Simulation summary

compound & case & theory & remark & adsorption energy, defined as E(adsorbate/surface) − E(surface) − E(free adsorbate) [eV] \\
\hline
HfCp2Cl2 adsorbed on α-cristobalite SiO2(101) with 4.9 single silanols per nm² & coverage 0.61 per nm², intact & RPBE-D3//r²SCAN+rVV10 & the same calculation in r2SCAN+rVV10 missed its lab check & -0.78 \\
ClF3 on pristine rutile-type TiO2(110) & coverage 0.87 per nm², intact & r²SCAN+rVV10 & not checked against measurements; depends on the slab's thickness; at best metastable, as a reacted form is lower in r2SCAN+rVV10 & -0.93 \\
aniline adsorbed on bare Si(100), with buckled dimers (p(2×2)) & coverage 0.85 per nm², intact & r²SCAN+rVV10 & this method missed its lab check & -2.11 \\
NH2 on TiN(111) capped by 1 ML O in the N lattice sites of the next layer & coverage 1.08 per nm², intact & RPBE & not checked against measurements; an idealized termination; a bond of the surface opens & -2.74 \\